RPBE run on intergranular diffusion of tantalum along the Σ3(111)[1-10] symmetrical tilt boundary of bcc molybdenum (remark: the same calculation in r2SCAN missed its lab check) finished: energy of substitutional Ta above the most favourable Ta configuration there = 0.00 eV, E(Ta_Mo + V_Mo pair) − E(most stable Ta state there) = 0.85 eV, E(Ta interstitial or interstitialcy) − E(most stable Ta state there) = 0.89 eV